Calculated properties

* NbO₄Tl₃ (space group #44): optB88-vdW (remark: doubtful: it includes the strain energy of another functional's geometry) formation energy per atom -1.71 eV per atom
* Sr2NiAuN (space group P4/mmm): DFT (PBEsol) formation energy per atom -0.64 eV per atom
* AlCuPt₂ (space group #139): DFT (PBEsol) formation energy per atom -0.71 eV per atom
* YZr₃ (space group #123): DFT (PBEsol) formation energy per atom 0.09 eV per atom
* GaIn₂N₄Sc (space group #8): r2SCAN+rVV10 formation energy per atom -0.57 eV per atom
* Sn4S5 (space group I4/m): r2SCAN+D3(BJ) formation energy per atom -0.48 eV per atom
* Cu₂PbSe₂Te (space group #44): optB88-vdW formation energy per atom -0.19 eV per atom
* InTiZr₂ (space group #123): DFT (LDA) formation energy per atom -0.19 eV per atom
* CdPb₂SnTe₄ (space group #10): DFT (LDA) formation energy per atom -0.31 eV per atom
* CHfTi₂ (space group #194): DFT (PBEsol) formation energy per atom -0.49 eV per atom
* Ni₂PdRuSi₂ (space group #99): DFT (PBEsol) formation energy per atom -0.61 eV per atom
* Ni3Ag3O4 (space group R-3m): hybrid DFT (HSE06) (remark: doubtful: the cell isn't fully relaxed) formation energy per atom -0.26 eV per atom